DFT results

LDA run on Al, (001) film, about 12 Å thick, with Nb for the outermost Al finished: work function φ = 5.21 eV
PBEsol run on (0001)-oriented Ir3Sc4 surface [R-3m], film 21.9 angstroms in thickness finished: work function φ = 2.89 eV
r2SCAN run on (001)-oriented PtTa8 surface [Fmmm], film 20.5 angstroms in thickness finished: work function φ = 4.79 eV
HISS+SOC run on W2NbS5Te, neutral S-site vacancy (V_S) (site 4 of 5) in a sheet, 27-atom simulation cell (remark: doubtful) finished: work function φ = 5.17 eV
HSE06 run on Hf6GaSb2 [P-62m], (10-10) surface, 6.5 Å film finished: work function φ = 3.96 eV
WC run on Cr2Al [P-3m1], (10-10) surface, 14.1 Å film finished: work function φ = 3.74 eV
r2SCAN run on titanium trialuminide, slab model of the (111) surface, t ≈ 9 Å, outermost Al atoms replaced with Pt finished: work function φ = 4.36 eV
HSE06+D3(BJ) run on SnTiSe2Te2 [P2/m], ultrathin sheet, 2-layer stack (remark: doubtful) finished: work function φ = 5.48 eV
HSE06 run on (101)-oriented PdCo2Fe3 surface [P4/mmm], film 10.4 angstroms in thickness finished: work function φ = 4.14 eV
BEEF-vdW run on (010)-oriented Sc6AsS5 surface [C2/m], film 11.0 angstroms in thickness finished: work function φ = 3.23 eV
r2SCAN+SOC run on (101)-oriented ordered Ba2.5Ca0.5Mg2 surface [P4/mmm], film 12.6 angstroms in thickness finished: work function φ = 2.67 eV
PBEsol+SOC run on (10-10)-oriented NiTiSc surface [P-62m], film 3.6 angstroms in thickness finished: work function φ = 2.99 eV
PBEsol run on MgZrSb2 [P-3m1], (10-10) surface, 3.5 Å film finished: work function φ = 4.43 eV
PBEsol run on Ba4Rh2AuZn [P-6m2], (11-20) surface, 6.8 Å film finished: work function φ = 2.69 eV
r2SCAN+rVV10+SOC run on (001)-oriented Al9NbTi2 surface [Immm], film 11.5 angstroms in thickness finished: work function φ = 4.50 eV
MS-B86bl run on Ti5Sb3 [I4/mcm], (101) surface, 7.2 Å film finished: work function φ = 3.81 eV